* unsupported (100) nanosheet comprising 4 cationic layers of t-Hf0.5Zr0.5O2 (P42/nmc), 3.6 x 3.6 x 5.2 Å reference cell for hkl, interleaved Hf and Zr planes, uncovered surfaces: LDA on r²SCAN+rVV10 geometries (remark: not checked against measurements; the film left that phase as it relaxed, and what it became depends on the search) excess energy per surface area (mean of both faces, relative to the crystal) 1.353 J/m², energy relative to the bulk monoclinic (P21/c) phase 867.4 meV per cation, magnitude of the difference between its faces' vacuum levels 0.00 eV
* a free-standing (001) film of 2 cation layers cut from polar orthorhombic (Pca21) ZrO2, polar axis c, bare, faces named by its polarization as cut: HSE06 on r²SCAN+rVV10 geometries (remark: not checked against measurements; the film left that phase as it relaxed, and what it became depends on the search) excess energy per surface area (mean of both faces, relative to the crystal) 1.166 J/m², energy relative to the bulk monoclinic (P21/c) phase 1034.3 meV per cation, vacuum level at the polarization's positive face minus that at its negative face 0.00 eV
* free-standing (201) slab of antipolar orthorhombic (Pbca) HfO2 with 3 cation layers, indices based on a 10.0 × 5.2 × 5.0 Å unit cell, bare surfaces: HSE06 on r²SCAN+rVV10 geometries (remark: not checked against measurements; the film left that phase as it relaxed, and what it became depends on the search) excess energy per surface area (mean of both faces, relative to the crystal) 1.383 J/m², energy relative to the bulk monoclinic (P21/c) phase 1122.2 meV per cation, magnitude of the difference between its faces' vacuum levels 0.00 eV